Rh₆PdCu (C2/m, #12), (001) biaxial strain, ε = +1.5% by DFT (r2SCAN) -> volume 13.9 Å^3/atom
Ga₇AlS₈ (P3m1, #156) by r2SCAN0 -> calculated bandgap energy 3.15 eV
CaGaSn (P6₃/mmc, #194), P = 1 GPa by DFT (r2SCAN) (remark: doubtful) -> density of states within about 0.4 eV of the Fermi energy 0.143 states/eV per atom
Pb2CoNbO6 (Fm-3m) by DFT (PBEsol) (remark: doubtful: the cells may be in different spin or electronic states, so their differences needn't come from the stated change) -> volume 11.7 Å^3/atom
RhCo2Fe9 (P4/mmm) by DFT (r2SCAN) -> density of states within about 0.4 eV of the Fermi energy 1.598 states/eV per atom
zeta′-Au₅Sn, (112̄0) biaxial strain, ε = -4.5% by PET-MAD-S 1.6 (machine-learned potential) -> E(ε) − E(0) 17.82 meV per atom, mean biaxial stress (tension positive) -3.108 GPa
Cs₂AlInC₄O₁₂ (P1̄, #2), constrained to the Cs₂AlGaC₄O₁₂ lattice by DFT (r2SCAN) (remark: doubtful) -> reciprocal of the direction-averaged inverse hole effective mass 3.842 m0
YZn₂AlGa (Pma2, #28) by DFT (r2SCAN) -> density of states within about 0.4 eV of the Fermi energy 0.233 states/eV per atom